formula  symmetry  functional  calculated VBM–CBM gap [eV]
NaAlNb(PO₄)₃  R3c, rhombohedral  DFT (r2SCAN)  3.21
LiSrBr₃  C2/c, monoclinic  r2SCAN+rVV10  4.98